First-principles data

When CsRbAuF6 (Cm) (+1% biaxial strain in the (010) plane) is calculated with PET-MAD-S 1.6 (machine-learned potential), the lowest zone-center optical phonon frequency (negative if imaginary) is 62.41 cm^-1.

When Cd6MgTe7 (R3m) is calculated with vdW-DF-cx (remark: doubtful: it includes the strain energy of another functional's geometry), the enthalpy of formation is -0.40 eV atom⁻¹.

We ran PET-MAD-S 1.6+D3(BJ) (machine-learned potential) on CuGa2AsS2 (I-4m2) (-2% uniaxial strain along [100]) (remark: without LO-TO splitting) and found that its highest-frequency Γ mode without LO–TO splitting is 348 cm^-1.

We ran revTPSS on Bi2SiO5 (Cmc21) (-1% biaxial strain in the (100) plane) and found that its theoretical minimum direct band gap is 2.978 eV.

We ran MACE-MPA-0 (machine-learned potential) on MgCd2ZnTe4 (R3m) and found that its elastic tensor component C44 is 11.05 GPa, its Poisson's ratio (Voigt–Reuss–Hill average) is 0.336, its isotropic aggregate VP is 3.284 km s⁻¹, its polycrystalline transverse sound velocity is 1.633 km s⁻¹ and its θD from elastic constants is 167.7 K.

We ran MS-B86bl on Cu3N (Pm-3m) (+1.6% biaxial strain in the (110) plane) and found that its strain energy is 1.324 meV atom⁻¹ and its average in-plane stress (σxx + σyy)/2 (tensile > 0) is 1.683 GPa.

When Li3As (P63/mmc) is measured, the formation enthalpy is -340 kJ/mol, or -0.881 eV/atom. When Li3As (Fm-3m) is calculated with LDA (remark: doubtful: it includes the strain energy of another functional's geometry), the enthalpy of formation is -0.75 eV atom⁻¹.

We ran HSE06 on Pd2Cd3 (P-3m1) and found that its bulk modulus B is 86 GPa.

When Y2PtIn (P4/mmm) is calculated with PBEsol, the bulk modulus B is 83 GPa.

When ZnTlAlSe3Te (P1) is calculated with PET-MAD-S 1.6 (machine-learned potential), the volume per atom is 27.8 A^3/atom.

When Rb2SrCd2S4 (C2/m) is calculated with PBEsol, the bulk modulus B is 26 GPa.

When Li2O (Fm-3m) (-4.5% biaxial strain in the (110) plane) is calculated with PBEsol, the lowest zone-center optical phonon frequency (negative if imaginary) is 449.8 cm^-1, the Tr(κL)/3 at 300 K is 31.10 W/m·K and the κl,avg (300 K, no isotope scattering) is 32.42 W/m·K.